With DFT (r2SCAN), we obtain for monoclinic TiHf$_2$NbC$_4$ (No. 12) (+0.8% isotropic strain within the (100) plane) a distance from hafnium to the furthest atom in its first coordination sphere of 2.319 Å and a perpendicular strain ε$_⊥$ along the (100) normal of -0.399 %.

With DFT-PBEsol, we obtain for HfTiGe2 (Cmmm) (+0.75% biaxial strain in the (100) plane) a distance from hafnium to the furthest atom in its first coordination sphere of 3.105 Å and a perpendicular strain ε$_⊥$ along the (100) normal of -0.643 %.

With DFT-PBE, we obtain for monoclinic HfNbSi$_2$O$_8$ (No. 3) (-3.6% [100] uniaxial strain) a distance from hafnium to the furthest atom in its first coordination sphere of 2.092 Å and an average transverse strain of 0.906 %.

With DFT-PBE, we obtain for orthorhombic ordered Hf$_{0.25}$Zr$_{0.75}$O$_2$ (No. 25) a distance from hafnium to the furthest atom in its first coordination sphere of 2.072 Å.

Calculations on HfSiO4 (Fmmm) (-1.2% biaxial strain in the (100) plane) with DFT-PBEsol yield a distance from hafnium to the furthest atom in its first coordination sphere of 1.929 Å and a perpendicular strain ε$_⊥$ along the (100) normal of 1.345 %.

With DFT-PBEsol, we obtain for orthorhombic HfVTi$_2$O$_8$ (No. 35) (+1% isotropic strain within the (100) plane) a distance from hafnium to the furthest atom in its first coordination sphere of 2.093 Å and a perpendicular strain ε$_⊥$ along the (100) normal of -0.533 %.

Calculations on monoclinic ordered Hf$_{0.75}$Ti$_{0.25}$N (No. 12) (+1.5% isotropic strain within the (010) plane) with DFT-PBE yield a distance from hafnium to the furthest atom in its first coordination sphere of 2.332 Å and a perpendicular strain ε$_⊥$ along the (010) normal of -0.968 %.

With DFT-PBEsol, we obtain for monoclinic Hf$_3$NiSi$_4$ (No. 6) (+2.25% isotropic strain within the (010) plane) a distance from hafnium to the furthest atom in its first coordination sphere of 2.975 Å and a perpendicular strain ε$_⊥$ along the (010) normal of -2.136 %.

Calculations on monoclinic Hf$_2$ZrCN$_2$ (No. 5) (+1.2% isotropic strain within the (001) plane) with DFT-PBE yield a distance from hafnium to the furthest atom in its first coordination sphere of 2.336 Å and a perpendicular strain ε$_⊥$ along the (001) normal of -0.757 %.

With DFT-PBE, we obtain for Hf4PtSi3 (Pm) (+1.5% biaxial strain in the (001) plane) a distance from hafnium to the furthest atom in its first coordination sphere of 2.970 Å and a perpendicular strain ε$_⊥$ along the (001) normal of -1.489 %.

Calculations on orthorhombic Hf$_4$CN$_3$ (No. 47) (-1.2% [001] uniaxial strain) with DFT-PBE yield a distance from hafnium to the furthest atom in its first coordination sphere of 2.297 Å and an average transverse strain of 0.294 %.

Calculations on monoclinic Hf$_3$ScTi$_4$Si$_8$ (No. 6) (+0.8% isotropic strain within the (001) plane) with DFT-PBEsol yield a distance from hafnium to the furthest atom in its first coordination sphere of 2.886 Å and a perpendicular strain ε$_⊥$ along the (001) normal of -0.423 %.